Hf<sub>2</sub>S<sub>3</sub> in C2/m / GGA-PBEsol / bulk modulus: 91 GPa
GeHg<sub>8</sub> in I4/mmm, lattice parameters set to Au<sub>8</sub>Ge values / PET-MAD-S 1.6 (machine-learned potential) / bulk modulus: 179 GPa
SrAl2 in P6/mmm, on the lattice of SrGa2 / PET-OMAD-S (machine-learned potential) / bulk modulus: 54 GPa
Br<sub>4</sub>MnRb<sub>2</sub> in I4/mmm / HSE (remark: not the ground state) / bulk modulus: 17 GPa
MoTa<sub>4</sub>Ti in F-43m / vdW-DF2 / bulk modulus: 156 GPa
TaPdHg2 in P4/mmm / PET-OMat-S (machine-learned potential) / bulk modulus: 127 GPa
Ca2Ta2O7 in Fd-3m / r²SCAN / bulk modulus: 165 GPa
Pd<sub>3</sub>S<sub>8</sub>V<sub>2</sub> in P-3m1 / PET-OMat-S+D3(BJ) (machine-learned potential) / bulk modulus: 28 GPa
MoPd<sub>7</sub> in I4/mmm / PET-MAD-S 1.6 (machine-learned potential) / bulk modulus: 181 GPa
SnTi<sub>3</sub> in Pm-3m / GGA-PBEsol / bulk modulus: 124 GPa
calcium nickel nitride in P4<sub>2</sub>/mmc / LDA / bulk modulus: 129 GPa
PdZr in P4/nmm, lattice parameters set to NbPd values / PET-MAD-S 1.6 (machine-learned potential) / bulk modulus: 170 GPa
WCo3 in Pm-3n / r²SCAN / bulk modulus: 265 GPa
Cd<sub>2</sub>Se<sub>3</sub>Te<sub>3</sub>Zn<sub>4</sub> in P3m1 / PET-OMat-S (machine-learned potential) / bulk modulus: 44 GPa
Ge<sub>6</sub>TaZr<sub>2</sub> in C222 / MACE-MPA-0 (machine-learned potential) / bulk modulus: 142 GPa
LiPb<sub>2</sub>RbS<sub>3</sub> in Cm / PET-MAD-S 1.6 (machine-learned potential) (remark: doubtful: it relaxed to a cell whose proportions differ from the given one's by over 8%) / bulk modulus: 14 GPa
Fe<sub>2</sub>Mn in Cmcm / r²SCAN / bulk modulus: 317 GPa
Ge<sub>2</sub>MnSeTe<sub>2</sub> in I4/mmm / GGA-PBEsol (remark: not the ground state) / bulk modulus: 57 GPa
Hg<sub>3</sub>Se<sub>5</sub>Zn<sub>2</sub> in R3m / PET-MAD-S 1.6 (machine-learned potential) / bulk modulus: 51 GPa
Ir<sub>2</sub>PbS<sub>6</sub> in P-31m / SevenNet-l3i5 (machine-learned potential) / bulk modulus: 54 GPa
Cu<sub>2</sub>MnPt<sub>2</sub> in R-3m / PET-OMat-S (machine-learned potential) (remark: not the ground state) / bulk modulus: 160 GPa
rhombohedral intermetallic Sc3Co4Hg in R-3m / SevenNet-0 (machine-learned potential) / bulk modulus: 123 GPa
FeNiRh<sub>4</sub>Zr<sub>2</sub> in Cmmm / MACE-MPA-0 (machine-learned potential) / bulk modulus: 186 GPa
CaIrLa<sub>2</sub>O<sub>6</sub> in R-3, lattice parameters set to CaLa<sub>2</sub>CoO<sub>6</sub> values / GGA-PBEsol / bulk modulus: 196 GPa
AuTa<sub>3</sub> in Cmmm, at a pressure of 8 GPa / HSE / bulk modulus: 236 GPa
Bi<sub>2</sub>Ru in Pnnm / HSE / bulk modulus: 111 GPa
Re<sub>2</sub>V in Fd-3m / r²SCAN (remark: doubtful) / bulk modulus: 263 GPa
ScSeY in P4/nmm / GGA-PBEsol / bulk modulus: 80 GPa
Au<sub>2</sub>MoNb<sub>2</sub> in I4/mmm / HSE / bulk modulus: 211 GPa
Al<sub>4</sub>CuPt<sub>2</sub> in I4/mmm / GGA-PBEsol / bulk modulus: 129 GPa
InLa<sub>2</sub>Pd<sub>6</sub> in P-3m1 / r²SCAN / bulk modulus: 104 GPa
AuHfPd in I4mm, lattice parameters set to HfPdCu values / PET-OMat-S (machine-learned potential) / bulk modulus: 252 GPa